Simulation summary

Q: What does r2SCAN give for an O vacancy with added H near the interface of amorphous SiO2 on amorphous InGaZnO4 (model 2) (1.2 Å into the amorphous InGaZnO4 from interface 1) (remark: one site in one model; the defect moves or rebonds away from this site; a lower state of another sort isn't counted; an unsure charge correction; a lower structure may be missing; the passivant doesn't stay bonded at the defect; its depth differs with its charge; not checked against measurements)?
A: The energy to release H to an interstitial site 5.0 Å into amorphous InGaZnO4, Fermi level at the VBM of amorphous InGaZnO4 is -0.01 eV, the binding energy (positive if bound) relative to interstitial H 5.0 Å into the amorphous InGaZnO4, Fermi level at mid-gap of amorphous InGaZnO4 is -0.01 eV and the E_bind (> 0 if bound) relative to interstitial H 5.0 Å into amorphous InGaZnO4, E_F at CBM (a-InGaZnO4) is -0.01 eV.